Crystal	Symmetry	Functional	Remark	Energy of mixing from Fe2P2O7 and Zn2P2O7 in the C2/m structure [meV/atom]
ZnFeP2O7	P1, No. 1	DFT-r2SCAN	doubtful: the cell and its end members may not have kept one structure	-18.80